Crystal	System	Method	Remark	Result
Ge (Fd-3m) with Al on 1.56% of the Ge sites (6.8×10²⁰ cm⁻³)	periodic array of neutral dopants, at the undoped r2SCAN lattice, no spin-orbit coupling, conduction band edge taken at L	DFT-r2SCAN	not checked against measurements	band velocity relative to the undoped band's (corrected for the array's band folding, at the Fermi surface) 0.99; spectral weight kept by the unfolded band (at the Fermi surface) 96 %; share of the band on Al (at the Fermi surface) 1.6 %; share of the band on the replaced atom before doping (at the Fermi surface) 1.6 %
heavily arsenic-doped Si3Ge (P-4m2) with 12.5% germanium-site substitution (1.5×10²¹ cm⁻³)	ordered alloy supercell, periodic charge-neutral doping, pristine r2SCAN lattice constants, SOC not included	TASK on r²SCAN geometries	not checked against measurements	band velocity relative to the undoped band's (corrected for the array's band folding, at the Fermi surface) 1; spectral weight kept by the unfolded band (at the Fermi surface) 93 %; share of the band on As (at the Fermi surface) 8.0 %; share of the band on the replaced atom before doping (at the Fermi surface) 4.5 %
SiGe (space group F-43m) doped with 2.2×10²⁰ cm⁻³ B occupying 0.926% of the Ge sublattice	ordered alloy supercell, periodic charge-neutral doping, pristine r2SCAN lattice constants, SOC not included	LAK on r²SCAN geometries	not checked against measurements	band velocity relative to the undoped band's (corrected for the array's band folding, at the Fermi surface) 0.99; spectral weight kept by the unfolded band (at the Fermi surface) 99 %; share of the band on B (at the Fermi surface) 0.6 %; share of the band on the replaced atom before doping (at the Fermi surface) 0.5 %
Si3Ge (space group P-4m2) in which C replaces 3.12% of the Ge atoms (3.8×10²⁰ cm⁻³)	ordered alloy supercell, periodic charge-neutral doping, pristine r2SCAN lattice constants, SOC not included	LAK on r²SCAN geometries	not checked against measurements	band velocity relative to the undoped band's (corrected for the array's band folding, conduction band, at the level that one electron per dopant would reach) 0.98; spectral weight kept by the unfolded band (conduction band, at the level that one electron per dopant would reach) 89 %; share of the band on C (conduction band, at the level that one electron per dopant would reach) 3.0 %; share of the band on the replaced atom before doping (conduction band, at the level that one electron per dopant would reach) 1.3 %
InP (space group F-43m) doped with Ge to 1.2×10²¹ cm⁻³ (6.25% substitution of P)	periodic doping, neutral charge state, lattice vectors held at pristine r2SCAN+rVV10 values, SOC off	DFT-r2SCAN	not checked against measurements; the mass is rough, as the band is strongly mixed	band velocity relative to the undoped band's (corrected for the array's band folding, at the Fermi surface) 1.04
germanium (space group Fd-3m) substitutionally doped with boron to 2.0×10²⁰ atoms/cm³ (0.463 atomic percent)	periodically doped with neutral impurities, r2SCAN cell parameters from before doping, excluding SOC, CB edge read at the L point	TASK on r²SCAN geometries	not checked against measurements	band velocity relative to the undoped band's (corrected for the array's band folding, at the Fermi surface) 0.99; spectral weight kept by the unfolded band (at the Fermi surface) 100 %; share of the band on B (at the Fermi surface) 0.4 %; share of the band on the replaced atom before doping (at the Fermi surface) 0.5 %
SiGe (space group F-43m) doped with 7.3×10²⁰ cm⁻³ P occupying 3.12% of the Si sublattice	ordered alloy supercell, periodic charge-neutral doping, pristine r2SCAN lattice constants, SOC not included	TASK on r²SCAN geometries	not checked against measurements	band velocity relative to the undoped band's (corrected for the array's band folding, at the Fermi surface) 0.93; spectral weight kept by the unfolded band (at the Fermi surface) 78 %; share of the band on P (at the Fermi surface) 7.9 %; share of the band on the replaced atom before doping (at the Fermi surface) 1.5 %
silicon (space group Fd-3m) substitutionally doped with boron to 7.7×10²⁰ atoms/cm³ (1.56 atomic percent)	non-SOC calculation, ordered array of neutral impurities, host at its undoped r2SCAN lattice constants	DFT-r2SCAN	not checked against measurements	band velocity relative to the undoped band's (corrected for the array's band folding, at the Fermi surface) 1; spectral weight kept by the unfolded band (at the Fermi surface) 99 %; share of the band on B (at the Fermi surface) 2.2 %; share of the band on the replaced atom before doping (at the Fermi surface) 1.6 %
Si3Ge (P-4m2) with As on 2.08% of the Si sites (7.5×10²⁰ cm⁻³)	ordered alloy, periodic array of neutral dopants, site beside 2 Si and 2 Ge, at the undoped r2SCAN lattice, site symmetry mm2, no spin-orbit coupling	DFT-r2SCAN	not checked against measurements; another form is close in energy, and other methods may prefer it	band velocity relative to the undoped band's (corrected for the array's band folding, at the Fermi surface) 0.98; spectral weight kept by the unfolded band (at the Fermi surface) 91 %; share of the band on As (at the Fermi surface) 5.0 %; share of the band on the replaced atom before doping (at the Fermi surface) 1.5 %
ZnO (P63mc) with Zr on 6.25% of the Zn sites (2.6×10²¹ cm⁻³)	periodic array of neutral dopants, at the undoped r2SCAN lattice, no spin-orbit coupling	TASK on r²SCAN geometries	not checked against measurements	band velocity relative to the undoped band's (corrected for the array's band folding, at the Fermi surface) 0.94; spectral weight kept by the unfolded band (at the Fermi surface) 84 %; share of the band on Zr (at the Fermi surface) 6.8 %; share of the band on the replaced atom before doping (at the Fermi surface) 2.6 %
W-site-doped 2H-WSe2 (P63/mmc) with an atomic ratio Nb/(W + Nb) of 3.12% (5.0×10²⁰ cm⁻³)	bulk layered host at its undoped r2SCAN+rVV10 lattice constants, regularly spaced neutral dopants, without spin-orbit effects	LAK on r²SCAN+rVV10 geometries	not checked against measurements	band velocity relative to the undoped band's (corrected for the array's band folding, at the Fermi surface) 0.97; spectral weight kept by the unfolded band (at the Fermi surface) 82 %; share of the band on Nb (at the Fermi surface) 6.2 %; share of the band on the replaced atom before doping (at the Fermi surface) 2.3 %
GaAs (F-43m) with Si on 6.25% of the Ga sites (1.4×10²¹ cm⁻³)	periodic array of neutral dopants, at the undoped r2SCAN lattice, no spin-orbit coupling	LAK on r²SCAN geometries	not checked against measurements	band velocity relative to the undoped band's (corrected for the array's band folding, at the Fermi surface) 0.99; spectral weight kept by the unfolded band (at the Fermi surface) 90 %; share of the band on Si (at the Fermi surface) 7.3 %; share of the band on the replaced atom before doping (at the Fermi surface) 3.9 %
Zr-doped ZnO (P63mc, 2.78% of Zn sites substituted, 1.2×10²¹ cm⁻³)	non-SOC calculation, ordered array of neutral impurities, host at its undoped r2SCAN lattice constants	DFT-r2SCAN	not checked against measurements	band velocity relative to the undoped band's (corrected for the array's band folding, at the Fermi surface) 0.98; spectral weight kept by the unfolded band (at the Fermi surface) 96 %; share of the band on Zr (at the Fermi surface) 1.2 %; share of the band on the replaced atom before doping (at the Fermi surface) 1.2 %
InAs (space group F-43m) doped with 5.6×10²⁰ cm⁻³ B occupying 3.12% of the In sublattice	periodic doping, neutral charge state, lattice vectors held at pristine r2SCAN+rVV10 values, SOC off	DFT-r2SCAN	not checked against measurements	band velocity relative to the undoped band's (corrected for the array's band folding, conduction band, at the level that one electron per dopant would reach) 0.94; spectral weight kept by the unfolded band (conduction band, at the level that one electron per dopant would reach) 75 %; share of the band on B (conduction band, at the level that one electron per dopant would reach) 1.9 %; share of the band on the replaced atom before doping (conduction band, at the level that one electron per dopant would reach) 2.0 %
InAs (F-43m) with Si on 3.7% of the As sites (6.6×10²⁰ cm⁻³)	periodic array of neutral dopants, at the undoped r2SCAN+rVV10 lattice, no spin-orbit coupling	TASK on r²SCAN geometries	not checked against measurements	band velocity relative to the undoped band's (corrected for the array's band folding, at the Fermi surface) 1; spectral weight kept by the unfolded band (at the Fermi surface) 89 %; share of the band on Si (at the Fermi surface) 6.0 %; share of the band on the replaced atom before doping (at the Fermi surface) 2.8 %
H-doped SnO2 (P42/mnm, 1.56% of O sites substituted, 8.6×10²⁰ cm⁻³)	non-SOC calculation, ordered array of neutral impurities, host at its undoped r2SCAN lattice constants	DFT-r2SCAN	not checked against measurements	band velocity relative to the undoped band's (corrected for the array's band folding, at the Fermi surface) 0.85; spectral weight kept by the unfolded band (at the Fermi surface) 86 %; share of the band on H (at the Fermi surface) 0.6 %; share of the band on the replaced atom before doping (at the Fermi surface) 0.7 %